formula; space group; case; functional; remark; substitution energy [eV]
B20 RuGe; P213; Sb substituting for Ge, 1 in 16; DFT (PBE); doubtful: it includes the strain energy of another functional's geometry; 1.08
Sn3S5Se; P3m1; As substituting for S (site 2 of 5), 1 in 20; PET-OMat-S (machine-learned potential); doubtful: it includes the strain energy of another functional's geometry; 1.68
In₃GaTe₂Se₂; No. 156; Cl incorporated on the Se sublattice (Cl_Se) (next to 3 Ga), 1/8 substitution; DFT (LDA); doubtful: it includes the strain energy of another functional's geometry; 0.09
SnSi2Ge3; P3m1; Al substituting for Si (site 2 of 2), 1 in 8; DFT (PBEsol); -; 0.02
4H-SiC; No. 186; N incorporated on the C sublattice (N_C) (site 2 of 2), 1/16 substitution; DFT (LDA); doubtful: it includes the strain energy of another functional's geometry; -0.99
ordered Zr₀.₅Ti₀.₅N; No. 166; Sn incorporated on the Ti sublattice (Sn_Ti), 1/7 substitution; PET-OMat-S (machine-learned potential); -; 6.03
GaAlNP; No. 25; Se incorporated on the P sublattice (Se_P), 1/8 substitution; DFT (LDA); doubtful: it includes the strain energy of another functional's geometry; -0.31
Pt₅PdSi₃; No. 5; Co incorporated on the Pd sublattice (Co_Pd), 1/4 substitution; DFT (r2SCAN); doubtful: it includes the strain energy of another functional's geometry; 0.68